Computed values

r2SCAN predicts that an O atom (bonded to 1 In and 2 Ga; 3.38 Å from the defect) at an O vacancy (charge 0; the missing O was bonded to 1 In, 1 Ga and 1 Zn; nearest metals In at 1.6 Å, Ga at 1.6 Å, Zn at 2.7 Å, Zn at 3.1 Å and Ga at 3.4 Å) in amorphous InGaZnO4 (remark: such values missed their lab check; a learned potential made the glass; the sign means little, as η is near 1) has a ¹⁷O NMR quadrupolar coupling parameter C_Q of -4.42 MHz and an electric-field-gradient (EFG) asymmetry η of 0.99.

r2SCAN gives an O atom (bonded to 1 In, 1 Ga and 2 Zn; 3.75 Å from the defect) at interstitial H (charge +1; as a hydroxyl; nearest metals Zn at 2.5 Å, Zn at 2.5 Å, In at 2.7 Å, Zn at 2.7 Å and In at 3.0 Å) in amorphous In-Ga-Zn oxide (In:Ga:Zn = 2:1:3) (remark: such values missed their lab check; a learned potential made the glass) a ¹⁷O NMR quadrupolar coupling parameter C_Q of 2.27 MHz and an electric-field-gradient (EFG) asymmetry η of 0.87.

r2SCAN predicts that an O atom (bonded to 3 In and 1 Zn; 2.47 Å from the defect) at an O vacancy holding one H (charge +1; as H on metal; the missing O was bonded to 3 In and 1 Zn; nearest metals In at 1.9 Å, In at 2.5 Å, Zn at 2.6 Å, In at 2.7 Å and In at 3.3 Å) in amorphous InGaZnO_x (In/Ga/Zn molar ratio 2/1/1) (remark: such values missed their lab check; a learned potential made the glass; includes a lasting rearrangement of the glass) has a ¹⁷O NMR quadrupolar coupling parameter C_Q of -3.62 MHz and an electric-field-gradient (EFG) asymmetry η of 0.22.

LAK on r2SCAN geometries predicts that an O atom (bonded to 3 In and 1 Zn at 2.00 to 2.37 Å) in amorphous InGaZnO_x (In/Ga/Zn molar ratio 2/2/1) (defect-free, melt-quenched sample 7) (remark: such values missed their lab check; a learned potential made the glass) has a ¹⁷O NMR quadrupolar coupling parameter C_Q of -1.49 MHz.

HSE06 on r2SCAN geometries predicts that an O atom (bonded to 4 In; 3.10 Å from the defect) at interstitial H (charge -1; as H on metal; nearest metals In at 1.8 Å, In at 1.9 Å, Zn at 3.1 Å, In at 3.3 Å and Ga at 3.3 Å) in amorphous InGaZnO_x (In/Ga/Zn molar ratio 4/1/1) (remark: such values missed their lab check; a learned potential made the glass; usually not the lowest form at this charge) has a ¹⁷O NMR quadrupolar coupling parameter C_Q of 2.63 MHz.

r2SCAN predicts that an O atom (bonded to 3 In and 1 Zn; 2.64 Å from the defect) (the higher in coupling of 2 such) at an O vacancy holding one H (charge +1; as H on metal; the missing O was bonded to 3 In and 1 Ga; nearest metals Ga at 1.8 Å, In at 2.2 Å, In at 2.3 Å, In at 2.3 Å and In at 3.4 Å) in amorphous InGaZnO_x (In/Ga/Zn molar ratio 5/1/3) (remark: such values missed their lab check; a learned potential made the glass) has a ¹⁷O NMR quadrupolar coupling parameter C_Q of 4.34 MHz and an electric-field-gradient (EFG) asymmetry η of 0.07.

HSE06 on r2SCAN geometries gives an O atom (bonded to 2 In and 2 Zn at 1.94 to 2.30 Å) in amorphous InGaZnO_x (In/Ga/Zn molar ratio 1/1/2) (defect-free, melt-quenched sample 3) (remark: such values missed their lab check; a learned potential made the glass) a ¹⁷O NMR quadrupolar coupling parameter C_Q of -2.42 MHz.

LAK on r2SCAN geometries gives an O atom (bonded to 3 In and 1 Zn; 3.65 Å from the defect) at an O vacancy (charge +2; the missing O was bonded to 3 In and 1 Zn; nearest metals In at 2.4 Å, In at 2.4 Å, In at 2.4 Å, Zn at 2.9 Å and In at 3.2 Å) in amorphous InGaZnO_x (In/Ga/Zn molar ratio 3/1/2) (remark: such values missed their lab check; a learned potential made the glass) a ¹⁷O NMR quadrupolar coupling parameter C_Q of 2.65 MHz.

HSE06 on r2SCAN geometries gives an O atom (bonded to 1 In, 1 Ga and 2 Zn; 3.46 Å from the defect) at an O vacancy holding one H (charge -1; as H on metal; the missing O was bonded to 2 Ga and 2 Zn; nearest metals Ga at 1.3 Å, Zn at 1.8 Å, Zn at 2.0 Å, Zn at 3.1 Å and Ga at 3.6 Å) in amorphous In-Ga-Zn oxide (In:Ga:Zn = 1:3:6) (remark: such values missed their lab check; a learned potential made the glass; metals trap two of the electrons, and in HSE06 such forms are almost never as stable as charge +1; includes a lasting rearrangement of the glass; the sign means little, as η is near 1) a ¹⁷O NMR quadrupolar coupling parameter C_Q of -1.03 MHz.

r2SCAN predicts that an O atom (bonded to 3 Ga; 2.60 Å from the defect) at an O vacancy holding one H (charge +1; as H on metal; the missing O was bonded to 3 Ga; nearest metals Ga at 1.8 Å, Ga at 2.2 Å, Ga at 2.4 Å, Ga at 3.3 Å and Ga at 3.5 Å) in amorphous GaZnO_x (Ga/Zn = 5/1) (remark: such values missed their lab check; a learned potential made the glass) has a ¹⁷O NMR quadrupolar coupling parameter C_Q of 5.52 MHz and an electric-field-gradient (EFG) asymmetry η of 0.28.

LAK on r2SCAN geometries predicts that an O atom (bonded to 4 In; 2.62 Å from the defect) at interstitial H (charge -1; as H on metal; nearest metals In at 1.9 Å, In at 2.0 Å, In at 2.8 Å, In at 2.8 Å and In at 3.1 Å) in amorphous In2O3 (a-In2O3) (remark: such values missed their lab check; a learned potential made the glass; usually not the lowest form at this charge; includes a lasting rearrangement of the glass) has a ¹⁷O NMR quadrupolar coupling parameter C_Q of -2.16 MHz.

r2SCAN predicts that an O atom (bonded to 1 In and 3 Zn; 2.80 Å from the defect) at an O vacancy holding one H (charge +1; as H on metal; the missing O was bonded to 2 Ga and 1 Zn; nearest metals Ga at 1.7 Å, Zn at 1.9 Å, Ga at 2.1 Å, Ga at 2.9 Å and In at 3.5 Å) in amorphous In-Ga-Zn oxide (In:Ga:Zn = 1:3:2) (remark: such values missed their lab check; a learned potential made the glass) has a ¹⁷O NMR quadrupolar coupling parameter C_Q of 1.76 MHz and an electric-field-gradient (EFG) asymmetry η of 0.45.

r2SCAN gives an O atom (bonded to 1 In, 1 Ga and 2 Zn at 1.82 to 2.17 Å) in amorphous InGaZnO_x (In/Ga/Zn molar ratio 2/1/2) (defect-free, melt-quenched sample 1) (remark: such values missed their lab check; a learned potential made the glass) a ¹⁷O NMR quadrupolar coupling parameter C_Q of -1.81 MHz and an electric-field-gradient (EFG) asymmetry η of 0.51.

r2SCAN with semicore states gives an O atom (bonded to 4 In at 2.15 to 2.21 Å) in amorphous In-Ga-Zn oxide (In:Ga:Zn = 10:1:1) (defect-free, quenched sample 1) (remark: such values missed their lab check; a learned potential made the glass) a ¹⁷O NMR quadrupolar coupling parameter C_Q of 2.03 MHz.

HSE06 on r2SCAN geometries gives an O atom (bonded to 1 In and 3 Zn; 2.70 Å from the defect) at interstitial H (charge -1; as a hydroxyl; nearest metals Zn at 2.4 Å, Zn at 2.5 Å, In at 2.6 Å, In at 2.6 Å and In at 3.1 Å) in amorphous InGaZnO_x (In/Ga/Zn molar ratio 5/1/6) (remark: such values missed their lab check; a learned potential made the glass; it may ionize in a larger cell; metals trap two of the electrons, and in HSE06 such forms are almost never as stable as charge +1; includes a lasting rearrangement of the glass) a ¹⁷O NMR quadrupolar coupling parameter C_Q of -2.03 MHz.

LAK on r2SCAN geometries gives an O atom (bonded to 1 Ga and 3 Zn; 2.72 Å from the defect) at an O vacancy (charge 0; the missing O was bonded to 1 Ga and 3 Zn; nearest metals Zn at 1.5 Å, Ga at 1.7 Å, Zn at 2.0 Å, Zn at 3.1 Å and Zn at 3.2 Å) in amorphous GaZnO_x (Ga/Zn = 1/2) (remark: such values missed their lab check; a learned potential made the glass) a ¹⁷O NMR quadrupolar coupling parameter C_Q of -1.43 MHz.

LAK on r2SCAN geometries predicts that an O atom (bonded to 1 In and 2 Ga; 1.79 Å from the defect) at interstitial H (charge +1; as a hydroxyl; nearest metals In at 2.6 Å, In at 2.7 Å, In at 2.8 Å, Ga at 2.8 Å and In at 3.0 Å) in amorphous InGaZnO_x (In/Ga/Zn molar ratio 3/1/1) (remark: such values missed their lab check; a learned potential made the glass) has a ¹⁷O NMR quadrupolar coupling parameter C_Q of 3.06 MHz.

HSE06 on r2SCAN geometries gives an O atom (bonded to 1 In and 2 Ga; 3.84 Å from the defect) at interstitial H (charge -1; as a hydroxyl; nearest metals Ga at 2.4 Å, In at 2.5 Å, Ga at 3.0 Å, In at 3.3 Å and Ga at 3.3 Å) in amorphous InGaZnO_x (In/Ga/Zn molar ratio 1/2/1) (remark: such values missed their lab check; a learned potential made the glass; metals trap two of the electrons, and in HSE06 such forms are almost never as stable as charge +1; includes a lasting rearrangement of the glass) a ¹⁷O NMR quadrupolar coupling parameter C_Q of 4.91 MHz.

LAK on r2SCAN geometries predicts that an O atom (bonded to 3 Ga; 2.36 Å from the defect) at an O vacancy holding two H (charge 0; as two H on metals; the missing O was bonded to 3 Ga; nearest metals Ga at 1.8 Å, Ga at 1.8 Å, Ga at 2.5 Å, Ga at 3.1 Å and Ga at 3.5 Å) in amorphous Ga2O3 (a-Ga2O3) (remark: such values missed their lab check; a learned potential made the glass) has a ¹⁷O NMR quadrupolar coupling parameter C_Q of 6.12 MHz.

r2SCAN gives an O atom (bonded to 2 In and 2 Zn; 3.24 Å from the defect) at an O vacancy holding one H (charge -1; as H on metal; the missing O was bonded to 4 Zn; nearest metals Zn at 1.9 Å, Zn at 2.1 Å, Zn at 2.1 Å, Zn at 2.8 Å and Zn at 3.0 Å) in amorphous InGaZnO_x (In/Ga/Zn molar ratio 1/1/4) (remark: such values missed their lab check; a learned potential made the glass; it may ionize in a larger cell; metals trap two of the electrons, and in HSE06 such forms are almost never as stable as charge +1) a ¹⁷O NMR quadrupolar coupling parameter C_Q of -2.90 MHz and an electric-field-gradient (EFG) asymmetry η of 0.10.

HSE06 on r2SCAN geometries predicts that an O atom (bonded to 3 Ga at 1.87 to 1.98 Å) (the lower in coupling of 2 such) in amorphous InGaO_x (In/Ga = 1/5) (defect-free, melt-quenched sample 1) (remark: such values missed their lab check; a learned potential made the glass) has a ¹⁷O NMR quadrupolar coupling parameter C_Q of 6.48 MHz.

r2SCAN predicts that an O atom (bonded to 1 In, 1 Ga and 2 Zn; 3.64 Å from the defect) at an O vacancy (charge +2; the missing O was bonded to 2 Ga and 1 Zn; nearest metals Zn at 1.6 Å, Ga at 2.4 Å, Ga at 2.7 Å, Zn at 3.5 Å and Ga at 3.5 Å) in amorphous InGaZnO_x (In/Ga/Zn molar ratio 2/3/1) (remark: such values missed their lab check; a learned potential made the glass) has a ¹⁷O NMR quadrupolar coupling parameter C_Q of -3.18 MHz and an electric-field-gradient (EFG) asymmetry η of 0.65.

r2SCAN with semicore states gives an O atom (bonded to 2 Ga and 1 Zn at 1.81 to 1.93 Å) in amorphous Ga-Zn oxide (Ga:Zn = 2:1) (defect-free, quenched sample 1) (remark: such values missed their lab check; a learned potential made the glass) a ¹⁷O NMR quadrupolar coupling parameter C_Q of 5.26 MHz.